Computed values

1. CaPtSe3 in P63/mmc: hybrid DFT (HSE06) (remark: doubtful) theoretical smallest direct gap 0.781 eV
2. Mn2IrIn in F-43m, on the lattice of Mn2CoIn: MS-PBEl magnetic moment 0.21 μB per atom
3. Hf₂Ir₂Co₂InSn in P4̄m2: PBEsol+DMFT largest lasting moment of a d shell in the paramagnet 1.043 μB, largest instantaneous moment of a d shell 1.599 μB, mass enhancement of the quasiparticles 3.059
4. Pb3CdSSe3 in Imm2, +2% uniaxial strain along [100]: DFT (r2SCAN) (remark: doubtful) electron effective mass 0.19 electron masses